Simulation summary

Pt-Cu compound PtCu3 (space group C2/m, monoclinic), in the PtAu3 lattice; MACE-MPA-0 (machine-learned potential); lowest zone-centre optic mode frequency (negative when imaginary) 10.91 cm-1
lead silver selenide PbAg2Se2 (space group P-3m1, trigonal); r²SCAN; lowest zone-centre optic mode frequency (negative when imaginary) 42.48 cm-1
beryllium mercury sulfide BeHg3S4 (space group I-42m, tetragonal), biaxial ε∥ = -0.5%, (001) plane; PET-OMAD-S (machine-learned potential); lowest zone-centre optic mode frequency (negative when imaginary) 32.44 cm-1
Ag4CaSb2 (space group R-3m); PBEsol; lowest zone-centre optic mode frequency (negative when imaginary) 49.37 cm-1
barium yttrium copper selenide BaYCuSe3 (space group Cmcm, orthorhombic), biaxial ε∥ = -3%, (001) plane; PBEsol; lowest zone-centre optic mode frequency (negative when imaginary) 48.35 cm-1
PdAs2 (palladium diarsenide) (space group C2/c, monoclinic); r²SCAN; lowest zone-centre optic mode frequency (negative when imaginary) 81.27 cm-1; lattice thermal conductivity (κxx + κyy + κzz)/3 at 300 K 21.51 W m-1 K-1; lattice thermal conductivity (κxx + κyy + κzz)/3 at 300 K with one isotope per element 21.99 W m-1 K-1
Ti-Ru compound Ti3Ru (space group Immm, orthorhombic); PBEsol; lowest zone-centre optic mode frequency (negative when imaginary) 171.9 cm-1
calcium palladium fluoride CaPdF6 (space group Fm-3m, cubic), biaxial ε∥ = +3%, (111) plane; PBEsol; lowest zone-centre optic mode frequency (negative when imaginary) -41.66 cm-1; mean electronic dielectric constant ε∞ 2.354; polarization-averaged long-wavelength refractive index 1.534; signed birefringence (nε − nω) -0.014
yttrium gallium silicide Y4GaSi3 (space group Cm, monoclinic); r²SCAN; lowest zone-centre optic mode frequency (negative when imaginary) 111.8 cm-1
Ti-W-Zn compound Ti5WZn2 (space group I4/mmm, tetragonal); PET-OMat-S (machine-learned potential); lowest zone-centre optic mode frequency (negative when imaginary) 80.75 cm-1
Ta2WMo (space group F-43m); EAM (force field); lowest zone-centre optic mode frequency (negative when imaginary) 158.0 cm-1
francium lutetium sulfide FrLuS2 (space group P63/mmc, hexagonal); PBEsol; lowest zone-centre optic mode frequency (negative when imaginary) 35.40 cm-1; mean electronic dielectric constant ε∞ 5.651; polarization-averaged long-wavelength refractive index 2.377; signed birefringence (nε − nω) -0.083